DFT results

rhombohedral Zr2CN (space group R-3m), (10-10)-oriented surface, 5.6 Å slab by SevenNet-0 (machine-learned potential) → E_surf 2.77 J m-2
monoclinic FeMoSi2 (space group P21), (001)-oriented surface, 4.7 Å slab by PBEsol → E_surf 2.64 J m-2
Sc2GaN3 (space group P-3m1), (10-10) surface, 8.2 Å film by revTPSS (remark: doubtful: it includes the strain energy of another functional's geometry) → E_surf 2.87 J m-2
monoclinic KYAl8 (space group C2/m), (010)-oriented surface, 8.6 Å slab by LDA → E_surf 0.94 J m-2
orthorhombic CoNi2Cu3 (space group Pmmm), (110)-oriented surface, 6.2 Å slab by PBEsol (remark: doubtful: it includes the strain energy of another functional's geometry) → E_surf 2.35 J m-2
rhombohedral Li2IrReO6 (space group R-3), (11-20)-oriented surface, 5.1 Å slab by PBE → E_surf 0.87 J m-2
rhombohedral calcium nitride bromide (space group R-3m), (11-20)-oriented surface, 7.3 Å slab by PBE+D4 (remark: doubtful: it includes the strain energy of another functional's geometry) → E_surf 0.85 J m-2
hexagonal columbium carbide (space group P63/mmc), (11-20)-oriented surface, 6.2 Å slab by PBE (remark: doubtful: it includes the strain energy of another functional's geometry) → E_surf 2.99 J m-2 [experiment: NbC (Fm-3m): mean surface energy 2.35 J/m²]